Simulation summary

We ran r2SCAN on Cu5Au6Sb (space group P2/m) and found that its states at Fermi level with spin-orbit coupling is 0.29 per eV per atom.
When HfZr2InC (space group P4/mmm) is calculated with r2SCAN, the states at Fermi level with spin-orbit coupling is 0.47 per eV per atom.
When Hf2ZrCo9 (space group R-3m) is calculated with r2SCAN, the states at Fermi level with spin-orbit coupling is 1.03 per eV per atom and the cohesive energy with spin-orbit coupling is 5.14 eV/atom.
When ScRuPtAl (space group F-43m) is calculated with r2SCAN, the states at Fermi level with spin-orbit coupling is 0.07 per eV per atom and the cohesive energy with spin-orbit coupling is 5.74 eV/atom.